Calculated properties

We ran PBEsol on zinc cyanamide (space group #166) and found that its extinction coefficient at 193 nm is 1.325. When Tl₄CdHgS₄ (space group #10) is calculated with r2SCAN, the extinction coefficient at 193 nm is 1.867. We ran PBEsol on Cd₂ZnSe₂Te (space group #156) and found that its extinction coefficient at 193 nm is 2.119. When LiAgC₂N₂ (space group #166) is calculated with PBEsol, the extinction coefficient at 193 nm is 0.533.